First-principles data

HSE06 run on ZrAg2In (Fm-3m), (110) surface, 7.1 Å film finished: work function = 4.38 eV
HSE06 run on Te (Pm-3m) finished: calculated band gap = 0.00 eV [measured: Te (trigonal): band gap 0.33 eV (300 K, direct)]
r2SCAN run on paramontroseite vanadium(IV) oxide, Na_V, 1 of 8 replaced finished: density of states within about 0.4 eV of the Fermi level = 0.169 states/eV per atom, spin polarisation near the Fermi level = 96.46 %, net spin moment of the cell = 4 μB, largest spin moment on one atom = 1.279 μB
rev-vdW-DF2 run on TaSn2SSe5 (#8), 2D slab, number of layers: 2 finished: work function = 5.54 eV
r2SCAN run on In4Ga3As4Sb3 (#8), neutral As_i, 42-atom simulation cell, with respect to the elemental phases (remark: doubtful: the cell, or its vacuum, may be too small for this result) finished: formation energy = 2.80 eV
DD-RSH-CAM run on CsKRb2Ca4As4 (#107) finished: median energy of the optical transitions = 4.724 eV
PBEsol+DMFT run on CoNi2AgAl4 (P4/mmm), neutral Ni-on-Ag antisite, 32-atom cell finished: largest lasting moment of a d shell in the paramagnet = 0.394 μB, largest instantaneous moment of a d shell = 1.351 μB
LDA run on CaAl2Se4 (Cccm), Zn substituting for Al, 1 in 12 (remark: doubtful: it includes the strain energy of another functional's geometry) finished: substitution energy = 1.99 eV